formula; space group; functional; remark; bulk modulus [GPa]
tetragonal MgCdSSe; P4/mmm; GGA-PBEsol; -; 75
monoclinic Y6SbP2S3; C2/m; HSE; -; 85
monoclinic Mo4Se5Te3; Cm; PET-MAD-S 1.6+D3(BJ) (machine-learned potential); -; 42
orthorhombic BaSn2O3; Pca21; GGA-PBEsol; -; 29
TiVGe; I4/mmm; PET-OMat-S (machine-learned potential); -; 148
triclinic CuAgAs2O4; P1; GGA-PBEsol; doubtful: two programs disagree under PBEsol; 30
hexagonal Ta7NbN8; P-6m2; PET-OMat-S (machine-learned potential); -; 348
trigonal CrTe3Se8; P-3m1; rev-vdW-DF2; -; 35
BaCuGa2; Cmcm; r²SCAN; -; 52
KBaSb; P63/mmc; GGA-PBEsol; -; 25
tetragonal AgZn2TlS4; I-42m; MACE-MPA-0 (machine-learned potential); -; 55
hexagonal Li2Ba2PSb; P-6m2; PET-OMat-S (machine-learned potential); -; 33
orthorhombic Sc6AlN7; Immm; PET-OMat-S+D3(BJ) (machine-learned potential); -; 210
monoclinic MgY2Te4; C2/m; PET-OMat-S (machine-learned potential); -; 32
hexagonal V4ZnC2S; P-6m2; GGA-PBEsol; -; 188
trigonal Si4GeSn3; P3m1; GFN1-xTB (tight binding); -; 66